DFT results

Crystal  Functional  Remark  Result
substrate-free 1L 2H-WSe2 with one Al adatom  HSE06 hybrid DFT  such sites, shapes and spins missed their lab check  out-of-plane height of Al above the monolayer's outer atomic plane in the 0 charge state 2.04 Å; Bader charge of the Al atom in charge state 0 0.69 e; μ_spin, net, at charge -1 0.0 μB; separation between the Al atom and its closest neighbour, Se, for q = -1 2.63 Å; out-of-plane height of Al above the monolayer's outer atomic plane in the -1 charge state 1.85 Å; Bader charge of the Al atom in charge state -1 0.82 e
substrate-free 1L 2H-MoS2 with one Al adatom  HSE06 hybrid DFT  such sites, shapes and spins missed their lab check  out-of-plane height of Al above the monolayer's outer atomic plane in the 0 charge state 1.82 Å; Bader charge of the Al atom in charge state 0 0.97 e